Simulation summary

| Compound | System | Method | Remark | ¹⁷O quadrupolar coupling constant C_Q [MHz] |
|---|---|---|---|---|
| a-InGaZnO4 (cooling rate 3 K/ps) | O atom (bonded to 1 Ga and 2 Zn at 1.84 to 1.91 Å), defect-free, melt-quenched sample 4 | r²SCAN with semicore states | such values missed their lab check; a learned potential made the glass | 5.82 |